Computed values

At the PBEsol level, a neutral Ge vacancy (next to 4 Si) in GeSi2 in Fmmm (60-atom cell, Si-rich) (remark: doubtful: a label or description may not fit the structure that was computed) shows a defect formation energy of 3.22 eV.

At the PBEsol level, a neutral I vacancy (next to 6 Sr) in SrCaNI in P-6m2 (32-atom cell, from the pure elements) shows a defect formation energy of 3.38 eV.

At the HSE06 level, a neutral H interstitial in Cd7HgSe7Te in P3m1 (48-atom cell, from the pure elements) (remark: doubtful: it includes the strain energy of another functional's geometry) shows a defect formation energy of 2.19 eV.

At the HSE06 level, a neutral Ga-on-Sc antisite (site 2 of 2) in Sc3Ga3Al2N8 in P-4 (32-atom cell, from the pure elements) (remark: doubtful: it includes the strain energy of another functional's geometry) shows a defect formation energy of 2.23 eV.

At the r2SCAN level, a neutral In vacancy (site 1 of 6) in In2NP in Cm (36-atom cell, from the pure elements) shows a defect formation energy of 3.68 eV.

At the MS-B86bl level, a neutral vacancy on the Al sublattice (12-fold site) in Al$_{5}$IrTi in P4/mmm (28-atom supercell, referenced to the pure elements) (remark: doubtful: it includes the strain energy of another functional's geometry) shows a defect formation energy of 1.63 eV.

At the SevenNet-0 (machine-learned potential) level, a neutral Au antisite on the Pd site (next to 3 Au, 4 Pd and 5 Pt) in AuPd$_{4}$Pt$_{3}$ in C2/m (32-atom supercell, referenced to the pure elements) shows a defect formation energy of 0.07 eV.

According to HSE06, a neutral Bi vacancy (6-fold site) in Li4Ba3Bi4 in C2/m (33-atom cell, from the pure elements) (remark: doubtful: it includes the strain energy of another functional's geometry) has a defect formation energy of 2.76 eV.

At the r2SCAN level, a neutral C vacancy (next to 3 Al and 3 Nb) in Al4Nb3C6 in R-3m (52-atom cell, from the pure elements) shows a defect formation energy of 1.11 eV.

According to r2SCAN, a neutral Se antisite on the S site in Ag$_{2}$RbPS$_{2}$Se$_{2}$ in C2 (32-atom supercell, referenced to the pure elements) has a defect formation energy of 0.29 eV.

At the PBEsol level, a neutral Pd antisite on the Ag site (site 1 of 3) in Ag$_{5}$Pd$_{2}$ in C2/m (Ag-rich limit, 28-atom supercell) shows a defect formation energy of 0.12 eV.

At the r2SCAN level, a neutral Sn-on-Si antisite in SnSiGe2 in P-4m2 (32-atom cell, from the pure elements) shows a defect formation energy of -0.02 eV.